We ran r2SCAN+rVV10 on interstitial C in zinc-blende GaSb (F-43m) and found that its nearest-neighbour C–Ga distance, charge state +1 is 1.92 Å, its nearest-neighbour C–Ga distance, charge state 0 is 1.96 Å and its nearest-neighbour C–Ga distance, charge state -1 is 1.98 Å. We ran scalar-relativistic ωB97M-V on an isolated pair of neutral Ag and La atoms (lowest electronic state found, relative to the separate atoms) (remark: not checked against measurements) and found that its interatomic potential energy U(r) at r = 0.8 Å is 709.2 eV, its interatomic potential energy U(r) at r = 0.9 Å is 441.7 eV, its interatomic potential energy U(r) at r = 1 Å is 273.6 eV, its interatomic potential energy U(r) at r = 1.1 Å is 170.7 eV, its interatomic potential energy U(r) at r = 1.2 Å is 108.1 eV and its interatomic potential energy U(r) at r = 1.3 Å is 69.59 eV. We ran HSE06 on a Ga-on-N antisite (Ga<sub>N</sub>) in wurtzite gallium mononitride (P6<sub>3</sub>mc) (net spin 1 μB at charge +3 and 2 μB at charge +2, in a metastable form at charge +2) (remark: one charge is never the lowest (negative U); one vibration describes it poorly; such barriers missed their lab check, and real ones can be far lower) and found that its Marcus barrier for electron capture in charge state +3 is 0.23 eV and its Marcus-theory energy barrier to hole capture, initial charge +2 is 0.00 eV. When the gas-phase reaction Ni(MeCp)2 + H2O → Ni(MeCp)(OH) + MeCpH is calculated with ωB97M(2)//PBE0-D3(BJ) (remark: not checked against measurements), the reaction enthalpy change, ΔH<sub>rxn</sub> (298 K) is 124.2 kJ mol⁻¹. We ran r2SCAN+rVV10//rev-vdW-DF2 on Rh<sub>7</sub>B<sub>3</sub> (rhodium boride) (P6<sub>3</sub>mc) (remark: not checked against measurements) and found that its Δ<sub>f</sub>H at T = 298 K within the harmonic approximation is -0.274 eV atom⁻¹. We ran PBEsol on wurtzite AlN with 25% Sc on the cation sublattice ((0001) film at +1% biaxial strain, one quasi-random Al36Sc12N48 cell) (remark: the same calculation in r2SCAN+rVV10 missed its lab check) and found that its thickness coupling coefficient kt² is 23.7 %. When the Mo self-interstitial (Mo<sub>i</sub>) in moly disilicide (MoSi<sub>2</sub>) (I4/mmm) is calculated with r2SCAN + defect scattering theory (remark: not checked against measurements; only the initial slope, as a whole at.% may add far less; a host atom left its site as it relaxed; may not be converged with the cell's size), the orientationally averaged specific residual resistivity (dilute limit) is 202 μΩ cm per at.%, the a-axis residual resistivity per atomic percent in the dilute limit is 163 μΩ cm per at.% and the c-axis residual resistivity per atomic percent in the dilute limit is 280 μΩ cm per at.%. We ran RPBE//rev-vdW-DF2 on ruthenium deposition via RuO<sub>4</sub>(g) + 4 SiH<sub>4</sub>(g) → Ru(s) + 4 SiH<sub>3</sub>OH(g) (remark: this method missed its lab check, putting depositions too far uphill) and found that its reaction energy without zero-point or thermal corrections is -7.99 eV, its thermodynamic driving force as ΔG of reaction at 200 °C, each gas at 1 bar is -7.33 eV, its thermodynamic driving force as ΔG of reaction at 300 °C, each gas at 1 bar is -7.29 eV and its thermodynamic driving force as ΔG of reaction at 400 °C, each gas at 1 bar is -7.26 eV. When the decomposition CH<sub>2</sub>CO* → CH<sub>2</sub>C* + O* over Si-terminated IrSi(011), indexed with b < a < c is calculated with optB88-vdW//rev-vdW-DF2 (remark: the same calculation in rev-vdW-DF2 missed its lab check), the activation energy from the adsorbed reactant is 1.47 eV and the energy of the activated complex relative to the reactant in the gas phase is -0.46 eV. We ran ωB97M-V/SMD//B3LYP-D4 on the second intermediate in the aqueous cleavage of the Y-O bond of Y(OH)2(H2O)-OSi(OH)3 (a cluster model of a silicate of Y) by HF2⁻ (3 further explicit waters, etchant at 1 mol/L, a path on which the metal first binds the new group; at this point: with the bond whole and a new group other than water on the metal) and found that its Wiberg bond index of the Y–O bond to the leaving group is 0.38, its IAO charge on the central Y atom is 1.43 e and its IAO partial charge of the leaving oxygen atom is -1.02 e. When the loss of one H atom from adsorbed SiH<sub>3</sub>CH<sub>3</sub> to the Ni/Si-terminated NiSi(111) surface, leaving SiH<sub>2</sub>CH<sub>3</sub>* and H* is calculated with harmonic transition-state theory on r2SCAN+rVV10//rev-vdW-DF2 (remark: the same calculation in rev-vdW-DF2 missed its lab check on barriers), the log10 of the forward rate constant in s⁻¹ at 200 °C is 10.5, the log10 of the forward rate constant in s⁻¹ at 300 °C is 10.7, the log10 of the forward rate constant in s⁻¹ at 400 °C is 10.9, the log10 k<sub>b</sub> (s⁻¹ per site, unit coverages) at 300 °C is -0.3 and the log10 of the reactive sticking probability at 300 °C is -0.7. When the gas-phase reaction C6H6 → cyclo[CCCHCHCHCH] + H2 is calculated with PBE0-D3(BJ) (remark: not checked against measurements), the molar enthalpy of reaction at 298 K is 413.6 kJ mol⁻¹ and the entropy change on reaction at a temperature of 298 K and a pressure of 1 bar is 145 J/(mol K). We ran r2SCAN-D4//ωB97X-D3(BJ) on the gas-phase dissociation AlCpCl → AlCl + Cp (remark: not checked against measurements) and found that its BDE at 0 K is 1.83 eV. When MoOCl4 adsorbed on a full inhibitor layer of butylphosphonic acid (bound by BuPO3H2 → PC4H10O3* + ½ H2; 5.6 per nm²) on clean TiN(100) (1.78 nm² cell) is calculated with transition-state theory on r2SCAN+rVV10 (remark: not checked against measurements; each molecule is taken to wait as the bound ion; the adsorbed precursor is ionized, so this holds only at about one per cell; with estimated vibrations), the activation energy for molecular desorption from the Arrhenius equation at 400 °C is 1.35 eV, the log10 of the desorption prefactor of the molecularly adsorbed species in s⁻¹ at 400 °C is 16.6, the log10(k<sub>des</sub>/s⁻¹) for molecular desorption at 250 °C is 3.6, the log10(k<sub>des</sub>/s⁻¹) for molecular desorption at 400 °C is 6.5 and the log10(k<sub>des</sub>/s⁻¹) for molecular desorption at 550 °C is 8.3. We ran B3LYP-D4/C-PCM on the second transition state in the aqueous cleavage of the Si-O bond of Si(NHSiH3)(OSiH3)(OH)-OSiH3 (a cluster model of silicon oxynitride) by water (3 further explicit waters, in pure water, associative path; at this point: H transfer) and found that its length of the Si–O bond to the leaving group is 1.775 Å and its unsigned wavenumber of the imaginary mode is 510 cm-1. When the dissociation of Si<sub>3</sub>Cl<sub>8</sub> into SiCl<sub>3</sub>SiCl<sub>2</sub>SiCl<sub>2</sub> and Cl in the gas phase (parent molecule: octachlorotrisilane) is calculated with B2GP-PLYP-D3(BJ)//ωB97X-D3(BJ) (remark: not checked against measurements), the BDE at 0 K is 4.49 eV. When the loss of CO from RhI(CO)<sub>2</sub> to give RhI(CO) in the gas phase is calculated with B2GP-PLYP-D3(BJ)//ωB97X-D3(BJ) (remark: not checked against measurements; a ground state's spin is unsure), the BDE at 0 K is 2.20 eV. When Er on C's site in cubic diamond (C) (charge -1, no free-carrier scattering, 1e20 defects/cm³) is calculated with r2SCAN + T-matrix and Boltzmann transport (remark: this method missed its lab check on dopants that give free carriers), the κ<sub>lat</sub>(200 K) is 340 W/mK, the κ<sub>lat</sub>(400 K) is 360 W/mK and the κ<sub>lat</sub>(600 K) is 343 W/mK. When tetrakis(tert-butoxo)hafnium adsorbed on amorphous TiO<sub>2</sub> with 4.1×10¹⁴ OH/cm² (1.46 nm² cell) is calculated with transition-state theory on ωB97M-V//r2SCAN+rVV10 (remark: not checked against measurements; crowded by its periodic images; one patch of a glass that a learned potential made), the activation energy for molecular desorption from the Arrhenius equation at 250 °C is 2.46 eV, the log10(k<sub>des</sub>/s⁻¹) for molecular desorption at 150 °C is -7.4, the log10(k<sub>des</sub>/s⁻¹) for molecular desorption at 250 °C is -1.8, the log10(k<sub>des</sub>/s⁻¹) for molecular desorption at 350 °C is 2.0 and the log10(k<sub>des</sub>/s⁻¹) for molecular desorption at 450 °C is 4.7. When C replacing Zr (C<sub>Zr</sub>) in t-zirconium(IV) oxide is calculated with HSE06, the nearest-neighbour C–O distance, charge state -4 is 1.41 Å and the distance of the C atom from the lattice site, charge -4 is 2.18 Å. We ran HSE06 ΔSCF on r2SCAN+rVV10 geometries on a C atom (in C5H5; bonded to H and 2 C; one of 4 alike) of reacted MgCp2 (split into C5H5Mg (on O and Zn) and C5H5 (on In)) on clean amorphous InGaZnO<sub>4</sub> surface (coverage 0.86 per nm²) (remark: its lab check passed, but had no case like this; one small patch, and a learned potential made the glass; other products may be lower) and found that its C 1s core-level binding energy (CLBE, from the surface's pre-adsorption vacuum level, aligned to one measured peak) is 289.43 eV. We ran r2SCAN+rVV10 on Mg,O-codoped wurtzite AlN with 4.17% of the cation sites occupied by Mg and 4.17% of the anion sites by O (stress-free, one quasi-random Al46Mg2N46O2 cell) and found that its effective coordination number of Al is 4.0, its average length of bonds to Al is 1.887 Å, its effective coordination number of Mg is 4.0, its average length of bonds to Mg is 2.020 Å, its effective coordination number of N is 4.0 and its average length of bonds to N is 1.889 Å. When Ni(cyclo-CCHCHCHCH)(CH<sub>2</sub>CHCH<sub>2</sub>)* → Ni(CH<sub>2</sub>CHCH<sub>2</sub>)* + cyclo-CCHCHCHCH* on Ni(111) is calculated with RPBE//rev-vdW-DF2 (remark: this method puts whole depositions too far uphill), the reaction energy for separately adsorbed reactants and products is 0.62 eV. We ran r2SCAN on an In atom (bonded to 5 O; 3.79 Å from the defect) at an O vacancy (charge 0; the missing O was bonded to 2 In and 2 Zn; nearest metals In at 1.4 Å, Zn at 2.2 Å, Zn at 2.6 Å, Zn at 2.6 Å and In at 2.7 Å) in amorphous In-Ga-Zn oxide (In:Ga:Zn = 5:1:6) (remark: not checked against measurements; a learned potential made the glass; with the core hole its sign may differ) and found that its initial-state In 1s core-level shift (CLS) from the mean In binding energy in the defect-free film is 0.11 eV and its In 1s BE shift (initial state only, same atom, defective minus pristine) is 0.14 eV.